Calculated properties

[r2SCAN on HSE06 geometries] α-Al₂O₃, Al vacancy, charge +1, spin 1, about C1 symmetry, nucleus: O with 4 Al at 1.86 to 2.07 Å, 2.28 Å from the atom with the most spin (remark: the state is in doubt): quadrupole coupling eQVzz/h of ¹⁷O = 3.40 MHz, net spin on the atom (in its Voronoi cell) = 0.155 electrons
[r2SCAN on HSE06 geometries] quartz (SiO₂) in #154, As at the Si position paired with B at the Si position, charge +1, spin 1/2, about C1 symmetry, nucleus: O with 2 Si at 1.61 to 1.63 Å, 2.63 Å from the atom with the most spin (remark: HSE06, which gave the structure, may spread the hole too far): quadrupole coupling eQVzz/h of ¹⁷O = -5.18 MHz, net spin on the atom (in its Voronoi cell) = 0.047 electrons